First-principles data

An O atom (bonded to 1 In and 3 Zn; 3.37 Å from the defect) at an O vacancy holding one H (charge +1; as H on metal; the missing O was bonded to 3 In; nearest metals In at 1.9 Å, In at 2.1 Å, In at 2.1 Å, Zn at 3.2 Å and Zn at 3.4 Å) in low-density a-InGaZnO4 model with ρ = 4.75 g·cm⁻³ was studied in LAK on r²SCAN geometries (remark: such values missed their lab check; a learned potential made the glass), where its quadrupole coupling C_Q of ¹⁷O equals 3.01 MHz.